Dy2Zn17 (space group P6_3/mmc) by r²SCAN => average Bader volume of Dy 17.5 Å3, average Bader volume of Zn 15.1 Å3